Computed values

hydroxylated α-Al2O3(1-102), with 4.1 terminal OH and 4.1 bridging OH per nm², after adsorbing 3.3 HCl per nm², 1.22 nm² cell by r²SCAN+rVV10 (remark: from a provisional projection; the starting surface has a lower form) -> mean ICOHP per Cl-Al bond, added Cl with 1 Al neighbors -5.14 eV, ICOBI_avg (Cl–Al) for added Cl with 1 Cl–Al bonds 0.55